Calculations on W_Si at a 90° Si-core Shockley partial on the (0001) basal plane of SiC (No. 186) (4H polytype, Burgers vector 1/3⟨1-100⟩, line along ⟨11-20⟩, glide plane (0001), core structure: glide set, with the double-period reconstruction, one defect per 12.3 Å of line) with HSE06 on r2SCAN geometries (remark: not checked against measurements) yield a charge transition level ε(+1/0) in the bulk, relative to the VBM of 1.69 eV and a charge transition level ε(0/-1) in the bulk, relative to the VBM of 3.13 eV.
With HSE06 on r2SCAN geometries, we obtain for Cd_Ga substitutional defect at a 30° Shockley partial with Ga core in GaAs (No. 216) (Burgers vector 1/6⟨112⟩, line along ⟨110⟩, glide plane (111), core structure: glide set, with its core atoms paired along the line, one defect per 16.0 Å of line) (remark: not checked against measurements; includes the potential of a charged line, which depends on the cell) an ε(+1/-1) − E_VBM,bulk at the core of 0.77 eV.
Calculations on Na replacing Ga at an edge-type threading dislocation with an a-type Burgers vector in GaN (No. 186) (Burgers vector 1/3⟨11-20⟩, line along [0001], glide plane (1-100), core structure: 8 ring, one defect per 10.4 Å of line) with DFT (r2SCAN) (remark: not checked against measurements) yield an ε(0/-1) − E_VBM,bulk at the core of 0.76 eV, an ε(-1/-2) − E_VBM,bulk at the core of 1.34 eV, a charge transition level ε(+1/0) in the bulk, relative to the VBM of 0.12 eV, a charge transition level ε(0/-1) in the bulk, relative to the VBM of 0.51 eV and a charge transition level ε(-1/-2) in the bulk, relative to the VBM of 0.82 eV.
With DFT (r2SCAN), we obtain for cadmium impurity on a silicon site at a pure-edge Lomer dislocation in Si (No. 227) (Burgers vector 1/2⟨110⟩, line along ⟨110⟩, glide plane (001), core structure: 5/7 ring, one defect per 15.4 Å of line) (remark: not checked against measurements; the crystal between the cell's cores is strongly sheared) an ε(-1/-2) − E_VBM,bulk at the core of 0.49 eV, a charge transition level ε(+1/0) in the bulk, relative to the VBM of 0.07 eV, a charge transition level ε(0/-1) in the bulk, relative to the VBM of 0.30 eV and a charge transition level ε(-1/-2) in the bulk, relative to the VBM of 0.63 eV.
With DFT (r2SCAN), we obtain for Cu on Zn's site at the threading screw (c-type) dislocation in ZnO (P63mc) (Burgers vector [0001], line along [0001], lowest core structure found, one defect per 10.4 Å of line) (remark: not checked against measurements) an ε(+1/0) − E_VBM,bulk at the core of 0.56 eV and a charge transition level ε(+1/0) in the bulk, relative to the VBM of 0.09 eV.
Calculations on V_C at the 30° Shockley partial dislocation line in C (No. 227) (Burgers vector 1/6⟨112⟩, line along ⟨110⟩, glide plane (111), core structure: glide set, with its core atoms paired along the line, one defect per 10.1 Å of line) with HSE06 on r2SCAN geometries (remark: not checked against measurements) yield a charge transition level ε(+1/0) in the bulk, relative to the VBM of 0.75 eV, a charge transition level ε(0/-1) in the bulk, relative to the VBM of 2.27 eV and a charge transition level ε(-1/-2) in the bulk, relative to the VBM of 4.81 eV.
With DFT (r2SCAN), we obtain for P-core undissociated 60° dislocation with Ni on the In site, in InP (No. 216) (Burgers vector 1/2⟨110⟩, line along ⟨110⟩, glide plane (111), core structure: glide set, with a 5/7 ring and a single period, one defect per 16.7 Å of line) (remark: not checked against measurements) a charge transition level ε(0/-1) in the bulk, relative to the VBM of 0.40 eV.
Calculations on substitutional Mg on the Ga site at the Ga core of a Lomer dislocation in GaP (No. 216) (Burgers vector 1/2⟨110⟩, line along ⟨110⟩, glide plane (001), core structure: 5/7 ring, one defect per 15.4 Å of line) with DFT (r2SCAN) (remark: not checked against measurements; includes the potential of a charged line, which depends on the cell; the crystal between the cell's cores is strongly sheared) yield an ε(+1/-1) − E_VBM,bulk at the core of 0.42 eV.
Calculations on V_Ge at the 90° Shockley partial dislocation line in Ge (No. 227) (Burgers vector 1/6⟨112⟩, line along ⟨110⟩, glide plane (111), core structure: glide set, with the single-period reconstruction, one defect per 16.1 Å of line) with DFT (r2SCAN) (remark: not checked against measurements) yield an ε(0/-1) − E_VBM,bulk at the core of 0.18 eV, a charge transition level ε(0/-1) in the bulk, relative to the VBM of 0.12 eV and a charge transition level ε(-1/-2) in the bulk, relative to the VBM of 0.20 eV.